DFT results

crystal & space group & system & method & remark & softest optical mode frequency at q = 0 (negative if unstable) [cm^-1] \\
\hline
tetragonal Ti$_2$TaFe & No. 123 & - & MACE-MPA-0 (machine-learned potential) & - & 123.5 \\
cubic UNi$_5$ & No. 216 & under biaxial strain of +1% in the (001) plane & DFT-PBEsol & - & 87.77 \\
hexagonal HfZr & No. 187 & under biaxial strain of +1% in the (0001) plane & SevenNet-l3i5 (machine-learned potential) & - & 68.28 \\
tetragonal Ge$_8$S$_3$Se$_4$Te & No. 123 & - & PET-OMat-S (machine-learned potential) & - & -136.3 \\
monoclinic ZnSnHg$_4$S$_2$Se$_4$ & No. 8 & - & PET-OMat-S (machine-learned potential) & - & 20.56 \\
tetragonal Zr$_4$WMn$_5$ & No. 123 & - & PET-OMat-S (machine-learned potential) & - & 43.62 \\
orthorhombic BaLaNS & No. 29 & - & MACE-MPA-0 (machine-learned potential) & - & 55.30 \\
tetragonal Rb$_2$TeCl$_4$Br$_2$ & No. 139 & - & PET-OMAD-S (machine-learned potential) & - & -28.72 \\
cubic Au$_3$SO$_4$F & No. 215 & - & SevenNet-l3i5 (machine-learned potential) & - & -56.11 \\
rhombohedral Fe$_3$RhSi$_4$ & No. 146 & - & hybrid DFT (HSE06) & doubtful & 176.6 \\
trigonal ScHf$_2$N$_3$ & No. 164 & - & PET-OMAD-S (machine-learned potential) & - & 113.8 \\
rhombohedral Au$_2$CuGe$_4$ & No. 166 & - & PET-OMat-S (machine-learned potential) & - & 23.30 \\
rhombohedral Ca$_2$Au$_3$Ga & No. 166 & - & DFT-PBEsol & - & 42.40 \\
cubic CaIn$_3$ & No. 221 & - & DFT (r2SCAN) & - & 75.40 \\
V3IrGaTe8 & R3m & - & SevenNet-0 (machine-learned potential) & - & 44.58 \\
Ca2CuWO6 & C2/m & - & SevenNet-l3i5 (machine-learned potential) & - & -35.37 \\
monoclinic Rb$_2$BaZn$_2$S$_4$ & No. 12 & - & SevenNet-0 (machine-learned potential) & - & 38.90 \\
C26H18Se2 & P-1 & - & r²SCAN+D3(BJ) & - & 26.76 \\
tetragonal Pd$_8$Al & No. 139 & - & PET-OMat-S (machine-learned potential) & - & 98.32 \\
rhombohedral LiOsSb$_2$O$_6$ & No. 146 & - & SevenNet-0 (machine-learned potential) & - & 74.11 \\
tetragonal MnPtAu$_2$ & No. 123 & - & DFT-PBEsol & not the ground state & 95.59 \\
cubic perovskite NaNbO$_3$ & - & under 4 GPa pressure & WC & - & -153.8 \\
rhombohedral Zn$_2$SbFe$_3$O$_8$ & No. 166 & - & PET-OMat-S (machine-learned potential) & - & 128.5 \\
CaCu4P2 & R-3m & - & PET-MAD-S 1.6 (machine-learned potential) & - & 83.52 \\
tetragonal Ta$_3$PdPt$_2$ & No. 123 & - & MACE-MPA-0 (machine-learned potential) & - & 60.78 \\
monoclinic C$_{12}$H$_9$NOS$_2$ & No. 14 & under 1 GPa pressure & HSE06+D3(BJ) & - & 18.82 \\
tetragonal Cr$_3$Ni$_2$ & No. 123 & - & DFT (LDA) & doubtful: it relaxed to a cell whose proportions differ from the given one's by over 8% & 86.84 \\
Ca2Al2Te5 & P-3m1 & - & PET-MAD-S 1.6+D3(BJ) (machine-learned potential) & - & 29.95 \\
rhombohedral PbTa$_6$C$_3$Ge$_4$ & No. 160 & - & PET-MAD-S 1.6 (machine-learned potential) & - & -50.99 \\
tetragonal Co$_3$Rh$_5$ & No. 123 & - & MACE-MPA-0 (machine-learned potential) & - & 77.32 \\
rhombohedral Y$_2$CoTiO$_6$ & No. 148 & - & PET-OMat-S (machine-learned potential) & - & 88.24 \\
rhombohedral La$_2$Co$_2$Ga & No. 166 & - & MACE-MPA-0 (machine-learned potential) & - & 61.43 \\